DFT results

According to vdW-DF-cx, Tl₃TaS₄ (I4̄3m, no. 217) has an E_f of -0.67 eV atom⁻¹.